formula & space group & method & average bond length from Sn to its 2 closest atoms [Å] & average bond length from Pb to its 2 closest atoms [Å] \\
\hline
Sn2Pb2Si4C5Ge3 & No. 6 & r2SCAN meta-GGA & 2.174 & 2.343 \\